Simulation summary

Crystal; Symmetry; Case; Method; Volume [Å3/atom]
trigonal Ba₂ZrTiSe₆; #164; -; SevenNet-0 (machine-learned potential); 28
cubic Mg₃CdO₄; #221; biaxially strained by -1% in the (001) plane; PBEsol; 10